Simulation summary

ordered Sn0.5Ge0.5S(001) surface (Pmc2_1) by r2SCAN+rVV10 => E_surf 0.29 J/m2